TASK gives an O vacancy near the interface of amorphous Al2O3 on amorphous InGaZnO4 (1.2 Å into the amorphous Al2O3 from interface 1) (remark: one site in one model; one charge is only metastable; includes a wider rearrangement of the stack; a lower structure may be missing; the same calculation in HSE06 missed its lab check) a (+2/+1) charge transition level above the a-InGaZnO$_4$ VBM of 3.06 eV.
HSE06 hybrid DFT predicts that interstitial H near the interface of amorphous SiO2 on amorphous InGaZnO4 (model 2) (0.9 Å into the amorphous SiO2 from interface 2, bonded to 1 O at charge +1, bonded to 1 Zn at charge -1) (remark: one site in one model; a metastable level; this method missed its lab check) has a (0/-1) charge transition level above the a-InGaZnO$_4$ VBM of 1.61 eV, a depth of the (0/-1) defect level below the conduction band edge of amorphous InGaZnO$_4$ of 1.02 eV, a (0/-1) charge transition level above the a-SiO$_2$ VBM of 2.38 eV and a depth of the (0/-1) defect level below the conduction band edge of amorphous SiO$_2$ of 5.09 eV.